Calculated properties

With r2SCAN+rVV10, we obtain for a (001) slab of AlPdBa (P4/nmm) a specific surface energy of 0.26 J m-2.
With r2SCAN, we obtain for the (221) surface of AlSi3C4 (P-43m) a specific surface energy of 2.44 J m-2.
Calculations on a (031) slab of CuNiCs2As2 (Pmc21) with r2SCAN yield a specific surface energy of 0.35 J m-2.
Calculations on the (211) surface of fcc La (Fm-3m) with PBE yield a specific surface energy of 0.78 J m-2.
Calculations on a (0001) slab of Zr4CsN5 (R-3m) (alternate slab termination) with r2SCAN+rVV10 yield a specific surface energy of 1.31 J m-2.
With r2SCAN, we obtain for the (001) surface of CaNi2B2 (I4/mmm) (no spin) a specific surface energy of 1.44 J m-2.
Calculations on a (11-22) slab of CdPb2I6 (P-31m) with r2SCAN+rVV10 yield a specific surface energy of 0.22 J m-2.
Calculations on the (100) surface of KH4F5 (P4/nbm) with r2SCAN+rVV10 yield a specific surface energy of 0.23 J m-2.